Computed values

[PBEsol] BaOsCoO₆ (P312, No. 149), neutral Co self-interstitial, 27-atom cell: net spin moment of the cell = 0.000 μB, largest spin moment on one atom = 0.000 μB
[rev-vdW-DF2] Hf₂Pt₉Ga (P4/mmm, No. 123): density of states within about 0.4 eV of the Fermi level = 0.378 states/eV per atom